monoclinic yttrium orthoniobate, (110) surface, 9.5 Å thick film by PBEsol -> specific surface energy 1.14 J/m2
Pb$_{6}$S$_{5}$Se [No. 164], (10-10) surface, 10.9 Å thick film by PBEsol -> specific surface energy 0.47 J/m2